First-principles data

| Compound | Space group | Case | Method | Remark | Result |
|---|---|---|---|---|---|
| Hf3SeS5 | P31m | nanosheet, 1L | HSE | - | ionization energy 6.73 eV |
| Na2CdSiO4 | C2221 | neutral He in an interstitial position, 32 atoms per supercell, pure elements as reference | LAK | doubtful: it includes the strain energy of another functional's geometry | formation energy 0.47 eV |